{"compound": "paraelectric Al2BaO4", "system": "[0001] axis strained uniaxially by -1.5%", "method": "r2SCAN meta-GGA", "energy relative to the unstrained cell [meV/atom]": 2.315, "uniaxial stress, positive in tension [GPa]": -3.098}
{"compound": "LiBiTe2", "space_group": "R-3m", "method": "GGA-PBEsol", "elastic constant C13 [GPa]": 21.66, "elastic constant C33 [GPa]": 49.80, "elastic constant C44 [GPa]": 21.56, "Poisson's ratio (Hill average)": 0.248, "longitudinal speed of sound in a polycrystal [km/s]": 2.995, "transverse speed of sound in a polycrystal [km/s]": 1.732}
{"compound": "HfRu2B2", "space_group": "I4/mmm", "system": "at 8 GPa", "method": "r2SCAN meta-GGA", "density of states within about 0.2 eV of the Fermi level [states/eV per atom]": 0.555}
{"compound": "Zr2Hf3Sc", "space_group": "P-62m", "method": "HSE06 hybrid DFT", "remark": "doubtful: it includes the strain energy of another functional's geometry", "formation energy [eV per atom]": -0.02}
{"compound": "Mo2HfSi2C5", "space_group": "P3m1", "method": "r²SCAN+SOC", "formation energy [eV per atom]": 0.06}
{"compound": "Al5Ag", "space_group": "Pmmm", "method": "WC", "volume [Å³ per atom]": 16.3}
{"compound": "BiSc2NaO6", "space_group": "R3", "system": "pressurized to 8 GPa", "method": "WC", "calculated smallest direct gap [eV]": 2.249}
{"compound": "Ga2Ru4Sc3Hf3", "space_group": "I4/mmm", "method": "optB88-vdW", "remark": "doubtful: it includes the strain energy of another functional's geometry", "energy of mixing from Sc3Ru2Ga and Hf3Ru2Ga in the P4/mmm structure [meV/atom]": -49.26}